First-principles data

At the r2SCAN molecular dynamics level, the recoil ejection of Mo from the surface of (100) surface of molybdenum, initially bare, with 7.6 nitrogen atoms added per square nanometer (single MD trajectory, 7.991 eV outward normal recoil of Mo (9 Mo-Mo, 4 Mo-N surface bonds, depth 0.35 Å below the top atom), cell area 0.79 nm², 0 K) shows a greatest force pulling the Mo back of 3.76 eV/Å, a rise of the Mo at the greatest force of 1.53 Å, an angle of its flight from the normal (as the Mo comes clear) of 35 degrees, a kinetic energy of its lateral motion (as the Mo comes clear) of 0.27 eV, a kinetic energy of the slab (as the Mo comes clear) of 0.64 eV and a largest displacement in the slab (as the Mo comes clear) of 0.65 Å.